Formula  Space group  Case  Functional  Remark  Result
α-cristobalite SiO2(101) with 4.9 single silanols per nm²  -  C atom (in C5H7NiO2; bonded to O and 2 C; one of 2 alike) of the adsorbed product of the step O-H* + Ni(acac)2 → O-Ni(acac)* + Hacac, coverage 0.61 per nm²  r²SCAN+rVV10  the product may have lower forms  bond length C-O 1.27 Å; shortest bond length C-C 1.41 Å; longest bond length C-C 1.50 Å; height above the adsorbate-free surface's top heavy atom 3.2 Å
o-HfO2  Pca21  C_O–Va_O, charge +2, at a 3-fold site of O, C1 symmetry  RPBE at r²SCAN's lattice  -  bond length C-O (at the defect) 1.516 Å
pristine rhodium (111) substrate  -  C atom (bonded to O and Co, and to Rh of the surface; one of 3 alike) of intact adsorbed Co(CO)3(NO), coverage 1.01 per nm²  r²SCAN+rVV10  at best metastable, as a reacted form is lower  bond length C-O 1.17 Å; bond length C-Co 2.03 Å; bond length C-Rh (to the surface) 1.89 Å; height above the adsorbate-free surface's top heavy atom 2.0 Å
GaN(10-10) (clean surface)  -  C atom (bonded to O, and to N and Ga of the surface) of intact adsorbed CO, coverage 1.01 per nm²  r²SCAN+rVV10  -  bond length C-O 1.19 Å; bond length C-N (to the surface) 1.38 Å; bond length C-Ga (to the surface) 2.00 Å; height above the adsorbate-free surface's top heavy atom 1.2 Å
clean monoclinic ZrO2(-111) slab  -  C atom (in C12H10Co2O6; bonded to O, C and 2 Co) of reacted dicobalt hexacarbonyl tert-butylacetylene (rearranged), coverage 0.75 per nm²  r²SCAN+rVV10  other products may be lower  bond length C-O 1.24 Å; bond length C-C 1.45 Å; shortest bond length C-Co 1.99 Å; longest bond length C-Co 2.31 Å; height above the adsorbate-free surface's top heavy atom 1.9 Å
TiN(100) (clean surface)  -  C atom (bonded to O and S, and to N of the surface) of intact adsorbed COS, coverage 0.86 per nm²  r²SCAN+rVV10  -  bond length C-O 1.28 Å; bond length C-S 1.72 Å; bond length C-N (to the surface) 1.39 Å; height above the adsorbate-free surface's top heavy atom 1.4 Å